| Crystal | Symmetry | System | Functional | Ionization energy [eV] |
|---|---|---|---|---|
| RaAs2O6 | P-31m, no. 162 | (10-11) facet, 10.4 Å film | r²SCAN | 6.88 |
| Mg3SSe2 | Cc, no. 9 | (010) facet, 12.4 Å film | DFT-LDA | 6.37 |